DFT results

When vacancy-assisted manganese migration in ScAl (space group Pm-3m) (occupying the Sc lattice site, associated with a missing Sc atom) is calculated with r²SCAN (remark: not checked against measurements; the whole cell distorts, so it may depend on the cell's size; an upper bound; activation energies built on it missed their lab check), the migration energy for three-dimensional diffusion is 1.71 eV and the peak energy of the highest impurity–vacancy exchange step, measured from the most strongly bound impurity–vacancy pair is 1.54 eV.